Calculated properties

Formula  Symmetry  Functional  Mean atomic volume [A^3/atom]
SrPbNb2O6  Fm-3m  r2SCAN meta-GGA  13